Formula & Symmetry & Method & Result \\
\hline
Sc5AlN6 & C2/m & PET-MAD-S 1.6+D3(BJ) (machine-learned potential) & VRH shear modulus G 170.6 GPa; Young's modulus E in the Hill approximation 403.7 GPa; Hill-averaged Poisson ratio 0.183; polycrystalline longitudinal elastic wave velocity v$_{l}$ 10.04 km/s; isotropic aggregate V$_{S}$ 6.255 km/s; θ$_{D}$ from the mean sound velocity 932.6 K \\
AlIn$_{5}$N$_{3}$Sb$_{3}$ & Pm & PET-OMAD-S (machine-learned potential) & volume 23.1 A^3/atom \\